According to r2SCAN meta-GGA, YMg2Cu2 (I4/mmm, no. 139) has a product of resistivity and electron mean free path along the least favourable axis of 10.6 ×10⁻¹⁶ Ω m². At the r2SCAN meta-GGA level, CaPd3Si2 (C2/m, no. 12) shows a product of resistivity and electron mean free path along the least favourable axis of 42.5 ×10⁻¹⁶ Ω m². At the r2SCAN+rVV10 level, Ba2Ag3AuSb4 (P-4m2, no. 115) shows a product of resistivity and electron mean free path along the least favourable axis of 70.2 ×10⁻¹⁶ Ω m². According to r2SCAN meta-GGA, Ti4InSn (C2/m, no. 12) has a product of resistivity and electron mean free path along the least favourable axis of 51.7 ×10⁻¹⁶ Ω m². At the r2SCAN meta-GGA level, LaMgRu (Cmce, no. 64) shows a product of resistivity and electron mean free path along the least favourable axis of 39.2 ×10⁻¹⁶ Ω m². At the r2SCAN meta-GGA level, Ni5Pt6Zn (Immm) shows a product of resistivity and electron mean free path along the least favourable axis of 10.5 ×10⁻¹⁶ Ω m² and a current spin polarization of 51 %. At the r2SCAN+rVV10 level, K8BaSe6 (I-42m, no. 121) shows a product of resistivity and electron mean free path along the least favourable axis of 345 ×10⁻¹⁶ Ω m². At the r2SCAN meta-GGA level, Cu4AgAu7 (P-1) shows a product of resistivity and electron mean free path along the least favourable axis of 11.9 ×10⁻¹⁶ Ω m². According to r2SCAN meta-GGA, MnFe5Al6 (Cmmm, no. 65) has a product of resistivity and electron mean free path along the least favourable axis of 24.4 ×10⁻¹⁶ Ω m² and a current spin polarization of -4 %. At the r2SCAN meta-GGA level, Ca2Pt2GaGe3 (Cm, no. 8) shows a product of resistivity and electron mean free path along the least favourable axis of 19.6 ×10⁻¹⁶ Ω m². At the r2SCAN meta-GGA level, ZrTi2NiPd3As4 (Pm, no. 6) shows a product of resistivity and electron mean free path along the least favourable axis of 183 ×10⁻¹⁶ Ω m². At the r2SCAN meta-GGA level, AcNiSn2 (Cmcm, no. 63) shows a product of resistivity and electron mean free path along the least favourable axis of 29.0 ×10⁻¹⁶ Ω m². According to r2SCAN meta-GGA, AgAu10Ga2 (Fmmm, no. 69) has a product of resistivity and electron mean free path along the least favourable axis of 21.7 ×10⁻¹⁶ Ω m². According to r2SCAN meta-GGA, Ca2In3Ge2 (Cmmm) has a product of resistivity and electron mean free path along the least favourable axis of 18.8 ×10⁻¹⁶ Ω m². At the r2SCAN meta-GGA level, Cr6NiIr5 (Immm, no. 71) shows a product of resistivity and electron mean free path along the least favourable axis of 13.3 ×10⁻¹⁶ Ω m². According to r2SCAN meta-GGA, TiNi4Pt (P6/mmm, no. 191) has a product of resistivity and electron mean free path along the least favourable axis of 31.3 ×10⁻¹⁶ Ω m². According to r2SCAN meta-GGA, MgTi2Pt2 (P4/mbm, no. 127) has a product of resistivity and electron mean free path along the least favourable axis of 35.3 ×10⁻¹⁶ Ω m². At the r2SCAN meta-GGA level, MgPt3B (R-3m, no. 166) shows a product of resistivity and electron mean free path along the least favourable axis of 30.2 ×10⁻¹⁶ Ω m². According to r2SCAN+rVV10, BaBiAs (C2/m, no. 12) has a product of resistivity and electron mean free path along the least favourable axis of 111 ×10⁻¹⁶ Ω m². According to r2SCAN meta-GGA, Mg8InAl2 (Imm2, no. 44) has a product of resistivity and electron mean free path along the least favourable axis of 14.7 ×10⁻¹⁶ Ω m². According to r2SCAN meta-GGA, Zr2Ti3Rh (R-3m, no. 166) has a product of resistivity and electron mean free path along the least favourable axis of 15.1 ×10⁻¹⁶ Ω m². According to r2SCAN meta-GGA, Mg3Mn4S8 (C2/m, no. 12) has a product of resistivity and electron mean free path along the least favourable axis of 67.4 ×10⁻¹⁶ Ω m² and a current spin polarization of 100 %. According to r2SCAN meta-GGA, Ca3Ag4Al7 (C2/m) has a product of resistivity and electron mean free path along the least favourable axis of 25.7 ×10⁻¹⁶ Ω m². At the r2SCAN meta-GGA level, ScTi2SnN (P4/mmm) shows a product of resistivity and electron mean free path along the least favourable axis of 23.9 ×10⁻¹⁶ Ω m². According to r2SCAN meta-GGA, Ca2Rh5ZnP2 (P4/mbm) has a product of resistivity and electron mean free path along the least favourable axis of 64.0 ×10⁻¹⁶ Ω m². According to r2SCAN meta-GGA, Li6Eu2P5 (I4/mmm, no. 139) has a product of resistivity and electron mean free path along the least favourable axis of 108 ×10⁻¹⁶ Ω m² and a current spin polarization of 35 %. At the r2SCAN meta-GGA level, Nb4InC2S (P-6m2, no. 187) shows a product of resistivity and electron mean free path along the least favourable axis of 51.6 ×10⁻¹⁶ Ω m². At the r2SCAN meta-GGA level, SrCaRh (Pmma, no. 51) shows a product of resistivity and electron mean free path along the least favourable axis of 65.7 ×10⁻¹⁶ Ω m². At the r2SCAN meta-GGA level, Mg3Pd4As (R-3m, no. 166) shows a product of resistivity and electron mean free path along the least favourable axis of 22.6 ×10⁻¹⁶ Ω m². At the r2SCAN meta-GGA level, Mg4PdSn2 (Cmmm, no. 65) shows a product of resistivity and electron mean free path along the least favourable axis of 19.1 ×10⁻¹⁶ Ω m². At the r2SCAN+rVV10 level, La6Ge2PS3 (C2/m) shows a product of resistivity and electron mean free path along the least favourable axis of 50.8 ×10⁻¹⁶ Ω m². According to r2SCAN meta-GGA, BaTi4S8 (R-3m, no. 166) has a product of resistivity and electron mean free path along the least favourable axis of 816 ×10⁻¹⁶ Ω m² and a current spin polarization of 12 %.